When Ba2SmMoO6 (Fm-3m) is calculated with PBE, the energy of formation is -2.7 eV per atom. We ran HSEsol on LiSrSF (P4/nmm) and found that its energy of formation is -2.7 eV per atom. When Gd2Pt2Zn (Cmmm) is calculated with r²SCAN, the energy of formation is -1.0 eV per atom. We ran PBE on TaRh2B2 (P31) (non-spin-polarized) and found that its energy of formation is -0.3 eV per atom. When LiLaMn5Ge4 (Cmmm) is calculated with r²SCAN, the energy of formation is -0.4 eV per atom. We ran r2SCAN+rVV10 on LiGaSe2 (P41212) and found that its energy of formation is -1.0 eV per atom. When CaCdSn (P63mc) is calculated with PBE, the energy of formation is -0.5 eV per atom. When Na2B2TeO7 (C2/c) is calculated with r²SCAN, the energy of formation is -2.0 eV per atom. We ran PBE on Cs2ZrF6 (Pn-3m) and found that its energy of formation is -3.3 eV per atom. We ran r²SCAN on NpRh2Si2 (I4/mmm) and found that its energy of formation is -1.0 eV per atom. We ran r2SCANh on MgBe2N2 (P-3m1) and found that its energy of formation is -1.2 eV per atom. We ran r2SCAN+U+rVV10 on CoThI6 (R3) and found that its energy of formation is -0.9 eV per atom. When LuHfTaO6 (Pc) is calculated with r²SCAN, the energy of formation is -3.6 eV per atom. When Co2Fe3AlO8 (R3m) is calculated with r2SCAN+U, the energy of formation is -1.8 eV per atom. We ran r2SCAN+D4 on CS2 (Cmce) and found that its energy of formation is 0.3 eV per atom. When K2Ag2TiS4 (P42/mcm) is calculated with r²SCAN, the energy of formation is -1.1 eV per atom.